DFT results

| crystal | case | theory | remark | nuclear quadrupole coupling constant C_Q of ¹⁷O [MHz] |
|---|---|---|---|---|
| InGaZnO₄ with an amorphous structure | O atom (bonded to 2 In, 1 Ga and 1 Zn; to 3 In and 1 Ga without the defect; 2.31 Å from the defect) at an O vacancy (charge +2; the missing O was bonded to 1 In and 3 Zn; nearest metals Zn at 2.0 Å, In at 2.2 Å, Zn at 2.4 Å, Zn at 2.7 Å and Zn at 3.3 Å) | LAK on r²SCAN geometries | such values missed their lab check; a learned potential made the glass; includes a lasting rearrangement of the glass | -2.76 |